First-principles data

DFT-PBE predicts that the (11-20) face of CuTi (P-6m2) (4.1 Å film) has a surface energy per unit area of 1.52 J/m^2.
DFT-PBEsol gives Mg5Zn2O7 (C2/m) a minimum optical phonon frequency ω_min at the Γ point (imaginary modes negative) of 149.9 cm-1.
PBE+D3 predicts that Ag substituting for Au (site 1 of 3) in Au5CuSn6 (C2/m) (1 in 15) (remark: doubtful: it includes the strain energy of another functional's geometry) has an energy of substitution of 0.33 eV.
PBEsol+D3(BJ) predicts that As at the S position in Cu2SrS2 (I4/mmm) (1 in 10) (remark: doubtful: it includes the strain energy of another functional's geometry) has an energy of substitution of 2.01 eV.